Simulation summary

r²SCAN+SOC run on Ge4Ir8Li3Mg (#139) finished: energy of formation = -0.24 eV/atom
PET-OMat-S (machine-learned potential) run on Hf2FeCo3 (P63/mmc) finished: energy of formation = -0.36 eV/atom
DFT-LDA run on Sn3Pb6Si5 (R3m) (remark: doubtful: it includes the strain energy of another functional's geometry) finished: energy of formation = 0.35 eV/atom
MS0 run on Fe2As2N3Br3 (P1) (remark: doubtful) finished: hole mass (harmonic mean over directions) = 0.916 m_e